r2SCAN predicts that Co2PdGa3 (#164) has a maximum local magnetic moment of 1.10 μ_B, a μ0M of 0.31 T, a magnitude of the spin polarisation of the Fermi-level density of states of 2 % and an energy gain of the FM state over the most stable alternative spin configuration of 19 meV per magnetic atom.